Compound; System; Theory; Remark; Result
atomic N adsorbed as a layer on the Sc-terminated (010) face of ScSi; axes c < a < b, 10.3 N atoms/nm²; rev-vdW-DF2; this method missed its lab check on pure metals; mean adsorption energy per N atom, N taken from gaseous NH3 minus 3/2 H2, negative if exothermic -0.46 eV
amorphous Ga2O3; "Ga atom (bonded to 4 O; 3.29 Å from the defect) (the higher in shift of 2 such) at interstitial H (charge -1; as H on metal; nearest metals Ga at 1.6 Å, Ga at 1.8 Å, Ga at 3.3 Å, Ga at 3.3 Å and Ga at 3.4 Å)"; DFT-r2SCAN; "not checked against measurements; a learned potential made the glass; usually not the lowest form at this charge; without the cell's charged background, about 0.2 eV higher per unit of positive charge; with the core hole its sign may differ"; "initial-state Ga 1s core-level shift (CLS) from the mean Ga binding energy in the defect-free film 0.26 eV; Ga 1s BE shift (initial state only, same atom, defective minus pristine) 0.15 eV"
O vacancy near the Al2O3/In-terminated InAs(001) interface; 0.4 Å into the amorphous Al2O3 from interface 1, the upper cation-terminated (001) face of InAs against Al2O3; TASK; "one site in one model; a metastable level in HSE06; the same calculation in HSE06 missed its lab check"; E(+1/0) − E_V, with E_V of InAs 0.40 eV
gas-phase formation of NbH2Cl3 and SiH3Cl from NbHCl4 and SiH4 via ligand exchange; -; ωB97X-D3(BJ); -; "first reactant's reacting Nb–Cl bond length 2.25 Å; Nb–Cl Mayer bond order in the first reactant (reacting bond) 1.14; Hirshfeld atomic charge on niobium in reactant 1 0.70 e; d(Si–H) of the reacting bond in the second reactant 1.48 Å; MBO of the reacting Si–H bond in reactant 2 0.96; Hirshfeld charge of the silicon atom in the second reactant 0.29 e"